First-principles data

r²SCAN run on diffusion of the Si vacancy along the (114)[1-10] symmetric tilt grain boundary in C11b MoSi2 (remark: not checked against measurements) finished: ΔE_seg (reference: same defect in bulk MoSi₂, negative = segregation favored) = -2.02 eV
rev-vdW-DF2 run on diffusion of the interstitial C along the coincidence interface of tetragonal MoSi2(110) with two sheets of graphene, 4:13 surface unit cell match, twist angle 13.9°, graphene strain 2.1% and 1.8% (remark: the same calculation in r2SCAN missed its lab check; an idealized interface) finished: ΔE_seg (reference: same defect in bulk MoSi₂, negative = segregation favored) = -3.50 eV